La3Y2LuSb3As3 (Cm, monoclinic) / MACE-MPA-0 (machine-learned potential) / formation energy per atom: -1.3 eV/atom
Ca2HfZrO6 (C2/m, monoclinic) / optB88-vdW / formation energy per atom: -3.7 eV/atom
Zr8ZnCdGa2 (P422, tetragonal) / PET-OMAD-S (machine-learned potential) / formation energy per atom: -0.3 eV/atom
Ga3Al2P3As2 (R3m, rhombohedral) / DFT-PBEsol / formation energy per atom: -0.4 eV/atom
Ag2HgGeS4 (I-42m) / DFT-r2SCAN / formation energy per atom: -0.3 eV/atom
Ba2ScAsS2O4 (I4/mmm) / DFT-PBEsol / formation energy per atom: -2.0 eV/atom
ordered HgBr1.5I0.5 (Cm, monoclinic) / r2SCAN+D3(BJ) / formation energy per atom: -0.7 eV/atom
SrPb3O4 (I4mm, tetragonal) / rVV10 / formation energy per atom: -1.6 eV/atom